Formula & Symmetry & System & Theory & Remark & Theoretical smallest valence-to-conduction band gap at the same k-point [eV] \\
\hline
Cs$_2$RbRhF$_6$ & R$\bar{3}$ & +0.75% shear strain between [11-20] and [0001] & r2SCAN meta-GGA & doubtful: this method may have relaxed the cell to another structure than the given one & 2.793 \\
La$_2$OSe$_2$ & Ibam & - & HSE06 hybrid DFT & - & 1.800 \\